DFT results

vdW-DF-C09 run on (1 0 0) ordered Ta0.5Nb0.5 surface [No. 11], 11.2 Å thick (remark: doubtful: it includes the strain energy of another functional's geometry) finished: surface energy = 3.1 J/m2
PET-OMAD-S (machine-learned potential) run on intermetallic Ti2TaNbRu4 [No. 123], Bi_{Ta} center, substitution level 1/4 finished: substitution energy = 1.7 eV
PBEsol run on cubic BaZrO3 [No. 221], Ca_{Ba} center, substitution level 1/8 finished: lattice constant a = 4.177 Å, change in volume per atom = -0.968 %
LDA run on FeCoNi2B4 [Pm], Al substituting for Fe, 1 in 4 finished: lattice constant a = 3.874 Å, lattice constant b = 2.955 Å, lattice constant c = 5.324 Å, mean distance from the doped site to its 7 nearest neighbours = 2.186 Å, change in volume per atom = 1.667 %
HSE06@PBE run on K2PtC2 (potassium platinum carbide) [No. 164] finished: calculated band gap = 1.7 eV
LDA run on ordered In0.5Ga0.5Se [No. 164], freestanding sheet, 3 monolayers (remark: doubtful) finished: electron affinity = 5.1 eV
PBE run on TiSiO4 [Cmmm], (010) surface, 15.6 Å film (remark: doubtful: it includes the strain energy of another functional's geometry) finished: surface energy = 0.9 J/m2
HSE06@PBE run on (0 1 0) InGaPAs surface [No. 6], 10.2 Å thick finished: electron affinity = 3.9 eV